According to DFT-r2SCAN, triclinic Li₂Sn₃(P₂O₇)₂ (P1̄, triclinic) has a formation energy of -2.13 eV/atom.
According to DFT-r2SCAN, cubic MgMnCu₄ (F4̄3m, cubic) has a formation energy of -0.07 eV/atom.